Simulation summary

bare Ru(0001), reaction Ru(acac)3 → C15H20O6Ru* + H* (by C-H scission; Ru(acac)3 = tris(acetylacetonato)ruthenium), 1.57 nm² cell by r2SCAN+rVV10 → Bader charge of the reacting Ru atom at the transition state 0.07 e, Bader charge of the reacting C atom at the transition state -0.09 e, Bader charge of the reacting H atom at the transition state -0.04 e